Computed values

1. GaN (P63mc), I1 stacking fault on (0001), under 2% compressive biaxial strain in the plane, repeated every 50 Å: r2SCAN (remark: not checked against measurements) calculated narrowing of the energy gap Eg 0.017 eV, valence-band offset relative to the perfect crystal (positive when the edge is higher) 0.007 eV, conduction-band-edge shift with respect to the defect-free crystal, ΔE_CBM -0.010 eV
2. BAs (F-43m), intrinsic stacking fault on (111), repeated every 47 Å: TASK on r²SCAN geometries (remark: not checked against measurements; a shift away from the gap comes only from the repetition) calculated narrowing of the energy gap Eg 0.015 eV, valence-band offset relative to the perfect crystal (positive when the edge is higher) 0.047 eV, conduction-band-edge shift with respect to the defect-free crystal, ΔE_CBM 0.032 eV
3. GaP (P63mc, #186), (0001) I2 intrinsic stacking fault, repeated every 51 Å: r2SCAN (remark: not checked against measurements; a shift away from the gap comes only from the repetition) calculated narrowing of the energy gap Eg -0.012 eV, valence-band offset relative to the perfect crystal (positive when the edge is higher) -0.008 eV, conduction-band-edge shift with respect to the defect-free crystal, ΔE_CBM 0.005 eV
4. ZnTe (F-43m, #216), laterally shifted antiphase boundary on (110), after sliding sideways from the ideal structure, repeated every 30 Å: r2SCAN (remark: not checked against measurements; a shift away from the gap comes only from the repetition) calculated narrowing of the energy gap Eg 0.032 eV, valence-band offset relative to the perfect crystal (positive when the edge is higher) 0.066 eV, conduction-band-edge shift with respect to the defect-free crystal, ΔE_CBM 0.034 eV
5. ZnO (P63mc, #186), (10-10) IDB*, under 3% tensile strain along the plane's normal, counting the work against that constant stress, repeated every 32 Å: HSE06 on r²SCAN geometries (remark: not checked against measurements; a shift away from the gap comes only from the repetition) calculated narrowing of the energy gap Eg 0.006 eV, valence-band offset relative to the perfect crystal (positive when the edge is higher) 0.016 eV, conduction-band-edge shift with respect to the defect-free crystal, ΔE_CBM 0.010 eV
6. BN (F-43m, #216), coherent twin interface on the (111) plane, a rotation twin, under 3% compressive strain along the plane's normal, counting the work against that constant stress, repeated every 34 Å: r2SCAN (remark: not checked against measurements; a shift away from the gap comes only from the repetition) calculated narrowing of the energy gap Eg -0.067 eV, valence-band offset relative to the perfect crystal (positive when the edge is higher) -0.008 eV, conduction-band-edge shift with respect to the defect-free crystal, ΔE_CBM 0.058 eV
7. InSb (F-43m, #216), hexagonal stacking inclusion, four layers thick, on (111), both faces together, repeated every 61 Å: HSE06 on r²SCAN geometries (remark: not checked against measurements; the cell has little or no gap; a shift away from the gap comes only from the repetition) calculated narrowing of the energy gap Eg 0.003 eV, valence-band offset relative to the perfect crystal (positive when the edge is higher) 0.018 eV, conduction-band-edge shift with respect to the defect-free crystal, ΔE_CBM 0.015 eV
8. InN (P63mc, #186), (10-10) IDB*, repeated every 31 Å: r2SCAN (remark: not checked against measurements; a shift away from the gap comes only from the repetition) calculated narrowing of the energy gap Eg 0.000 eV, valence-band offset relative to the perfect crystal (positive when the edge is higher) 0.009 eV, conduction-band-edge shift with respect to the defect-free crystal, ΔE_CBM 0.010 eV
9. InP (F-43m, #216), hexagonal stacking inclusion, four layers thick, on (111), both faces together, repeated every 55 Å: TASK on r²SCAN geometries (remark: not checked against measurements; a shift away from the gap comes only from the repetition) calculated narrowing of the energy gap Eg -0.005 eV, valence-band offset relative to the perfect crystal (positive when the edge is higher) 0.017 eV, conduction-band-edge shift with respect to the defect-free crystal, ΔE_CBM 0.022 eV
10. CdS (P63mc, #186), (0001) extrinsic stacking fault, repeated every 51 Å: HSE06 on r²SCAN geometries calculated narrowing of the energy gap Eg 0.038 eV, valence-band offset relative to the perfect crystal (positive when the edge is higher) 0.013 eV, conduction-band-edge shift with respect to the defect-free crystal, ΔE_CBM -0.024 eV, calculated band gap of the unfaulted crystal 2.194 eV
11. SiC (P63mc, #186), quadruple Shockley stacking fault (4SSF) (4,4) on the (0001) plane, 4H polytype, Zhdanov numbers counted towards the Si face, repeated every 60 Å: HSE06 on r²SCAN geometries calculated narrowing of the energy gap Eg 0.520 eV, valence-band offset relative to the perfect crystal (positive when the edge is higher) 0.038 eV, conduction-band-edge shift with respect to the defect-free crystal, ΔE_CBM -0.482 eV, calculated band gap of the unfaulted crystal 3.139 eV
12. AlP (F-43m, #216), (111) extrinsic stacking fault, repeated every 51 Å: r2SCAN (remark: not checked against measurements; a shift away from the gap comes only from the repetition) calculated narrowing of the energy gap Eg -0.015 eV, valence-band offset relative to the perfect crystal (positive when the edge is higher) 0.020 eV, conduction-band-edge shift with respect to the defect-free crystal, ΔE_CBM 0.035 eV
13. MgO (Fm-3m, #225), (111) coherent twin boundary with a cation twin plane, repeated every 30 Å: HSE06 on r²SCAN geometries (remark: not checked against measurements) calculated narrowing of the energy gap Eg 0.513 eV, valence-band offset relative to the perfect crystal (positive when the edge is higher) 0.012 eV, conduction-band-edge shift with respect to the defect-free crystal, ΔE_CBM -0.501 eV, calculated band gap of the unfaulted crystal 6.539 eV
14. InAs (F-43m), coherent twin boundary on (111), a rotation twin, under 2% tensile biaxial strain in the plane, repeated every 35 Å: r2SCAN (remark: not checked against measurements) calculated narrowing of the energy gap Eg 0.164 eV, valence-band offset relative to the perfect crystal (positive when the edge is higher) 0.157 eV, conduction-band-edge shift with respect to the defect-free crystal, ΔE_CBM -0.007 eV
15. AlN (P63mc, #186), (0001) I2 intrinsic stacking fault, repeated every 50 Å: TASK on r²SCAN geometries (remark: not checked against measurements) calculated narrowing of the energy gap Eg 0.710 eV, valence-band offset relative to the perfect crystal (positive when the edge is higher) 0.071 eV, conduction-band-edge shift with respect to the defect-free crystal, ΔE_CBM -0.640 eV
16. CdSe (P63mc), prismatic stacking fault on (11-20), with a shift of 1/2[1-101], repeated every 31 Å: TASK on r²SCAN geometries (remark: not checked against measurements; a shift away from the gap comes only from the repetition) calculated narrowing of the energy gap Eg 0.047 eV, valence-band offset relative to the perfect crystal (positive when the edge is higher) 0.073 eV, conduction-band-edge shift with respect to the defect-free crystal, ΔE_CBM 0.026 eV
17. GaAs (F-43m, #216), (110) antiphase boundary, after sliding sideways from the ideal structure, repeated every 30 Å: TASK on r²SCAN geometries (remark: not checked against measurements) calculated narrowing of the energy gap Eg 0.435 eV, valence-band offset relative to the perfect crystal (positive when the edge is higher) 0.366 eV, conduction-band-edge shift with respect to the defect-free crystal, ΔE_CBM -0.070 eV
18. AlSb (F-43m, #216), (110) antiphase boundary, after sliding sideways from the ideal structure, under 3% tensile strain along the plane's normal, counting the work against that constant stress, repeated every 32 Å: TASK on r²SCAN geometries (remark: not checked against measurements) calculated narrowing of the energy gap Eg 0.418 eV, valence-band offset relative to the perfect crystal (positive when the edge is higher) 0.226 eV, conduction-band-edge shift with respect to the defect-free crystal, ΔE_CBM -0.192 eV
19. GaSb (F-43m, #216), (110) antiphase boundary, under 3% compressive strain along the plane's normal, counting the work against that constant stress, repeated every 30 Å: r2SCAN (remark: not checked against measurements) calculated narrowing of the energy gap Eg 0.137 eV, valence-band offset relative to the perfect crystal (positive when the edge is higher) 0.121 eV, conduction-band-edge shift with respect to the defect-free crystal, ΔE_CBM -0.016 eV
20. Si (P63/mmc), I1 stacking fault on (0001), repeated every 48 Å: TASK on r²SCAN geometries (remark: not checked against measurements; a shift away from the gap comes only from the repetition) calculated narrowing of the energy gap Eg -0.014 eV, valence-band offset relative to the perfect crystal (positive when the edge is higher) -0.014 eV, conduction-band-edge shift with respect to the defect-free crystal, ΔE_CBM 0.000 eV
21. Ge (P63/mmc), I2 stacking fault on (0001), repeated every 53 Å: HSE06 on r²SCAN geometries (remark: a shift away from the gap comes only from the repetition) calculated narrowing of the energy gap Eg -0.026 eV, valence-band offset relative to the perfect crystal (positive when the edge is higher) -0.017 eV, conduction-band-edge shift with respect to the defect-free crystal, ΔE_CBM 0.008 eV
22. C (Fd-3m, #227), hexagonal stacking inclusion, four layers thick, on (111), both faces together, repeated every 51 Å: HSE06 on r²SCAN geometries (remark: not checked against measurements; a shift away from the gap comes only from the repetition) calculated narrowing of the energy gap Eg 0.075 eV, valence-band offset relative to the perfect crystal (positive when the edge is higher) 0.114 eV, conduction-band-edge shift with respect to the defect-free crystal, ΔE_CBM 0.038 eV
23. BeSe (F-43m), coherent twin boundary on (111), a rotation twin, repeated every 36 Å: r2SCAN (remark: not checked against measurements; a shift away from the gap comes only from the repetition) calculated narrowing of the energy gap Eg -0.043 eV, valence-band offset relative to the perfect crystal (positive when the edge is higher) 0.008 eV, conduction-band-edge shift with respect to the defect-free crystal, ΔE_CBM 0.052 eV
24. ZnSe (F-43m, #216), (111) nanotwin three interplanar spacings thick, both faces together, repeated every 59 Å: TASK on r²SCAN geometries (remark: not checked against measurements; a shift away from the gap comes only from the repetition) calculated narrowing of the energy gap Eg -0.005 eV, valence-band offset relative to the perfect crystal (positive when the edge is higher) 0.004 eV, conduction-band-edge shift with respect to the defect-free crystal, ΔE_CBM 0.009 eV
25. BP (F-43m, #216), (111) extrinsic stacking fault, repeated every 50 Å: TASK on r²SCAN geometries (remark: not checked against measurements; a shift away from the gap comes only from the repetition) calculated narrowing of the energy gap Eg 0.007 eV, valence-band offset relative to the perfect crystal (positive when the edge is higher) 0.049 eV, conduction-band-edge shift with respect to the defect-free crystal, ΔE_CBM 0.042 eV
26. AlAs (F-43m, #216), intrinsic stacking fault (ISF) on (111), under 2% compressive biaxial strain in the plane, repeated every 46 Å: HSE06 on r²SCAN geometries (remark: not checked against measurements; a shift away from the gap comes only from the repetition) calculated narrowing of the energy gap Eg -0.015 eV, valence-band offset relative to the perfect crystal (positive when the edge is higher) 0.026 eV, conduction-band-edge shift with respect to the defect-free crystal, ΔE_CBM 0.040 eV
27. PbS (Fm-3m, #225), (111) coherent twin boundary with a cation twin plane, repeated every 31 Å: TASK on r²SCAN geometries (remark: not checked against measurements; a shift away from the gap comes only from the repetition) calculated narrowing of the energy gap Eg 0.011 eV, valence-band offset relative to the perfect crystal (positive when the edge is higher) -0.044 eV, conduction-band-edge shift with respect to the defect-free crystal, ΔE_CBM -0.054 eV
28. BeO (P63mc), I2 stacking fault on (0001), under 2% compressive biaxial strain in the plane, repeated every 48 Å: r2SCAN (remark: not checked against measurements) calculated narrowing of the energy gap Eg 0.312 eV, valence-band offset relative to the perfect crystal (positive when the edge is higher) 0.048 eV, conduction-band-edge shift with respect to the defect-free crystal, ΔE_CBM -0.264 eV